Task: estimate the AM05 result for the (10-10) LaCuIn surface (space group P-62m) (12.9 Å slab).
Answer: work function 2.15 eV

Q: What does DFT (PBEsol) give for the (100) Pt3Au2Cu4 surface (space group C2/m) (8.0 Å slab)?
A: The work function is 4.98 eV.

Q: What does HISS give for the (101) Ta5Mo4Pt surface (space group P4/mmm) (9.5 Å slab)?
A: The work function is 3.61 eV.

Q: What does HSE06 hybrid DFT give for the (100) Ti3CN2 surface (space group P4/nmm) (9.0 Å slab)?
A: The work function is 3.24 eV.

Q: What does PBEsol+SOC give for the (001) ScMnGe surface (space group I4/mmm) (13.4 Å slab)?
A: The work function is 3.38 eV.

Task: estimate the r2SCAN meta-GGA result for the (110) Ti4MoBi surface (space group C2/m) (12.9 Å slab).
Answer: work function 3.93 eV

Q: What does r2SCAN meta-GGA give for the (11-20) surface of RuRh2Pd (space group R-3m) (6.7 Å film)?
A: The work function is 4.48 eV.

Q: What does r2SCAN meta-GGA give for the (001) AgCu surface (space group P4/nmm) (14.0 Å slab) (remark: doubtful)?
A: The work function is 4.25 eV.